A C atom (bonded to 3 H and Al; one of 4 alike) of intact adsorbed [AlMe2Cl]2 on hydroxylated α-cristobalite SiO2(101) (single silanols, 4.9 OH/nm²) (areal coverage of 0.61 per square nanometer) was studied in r²SCAN on r²SCAN+rVV10 geometries (remark: partly dissociated, with a bond stretched by over 18%), where its Bader charge of C (ground state) equals -0.73 e, its Bader charge of C (with the core hole, counting its charge) equals -1.36 e, its adsorbate's gain of Bader electrons with the core hole (which overstates the charge transfer) equals 0.06 and its range of the initial-state C 1s shifts over the like atoms (highest less lowest) equals 0.55 eV.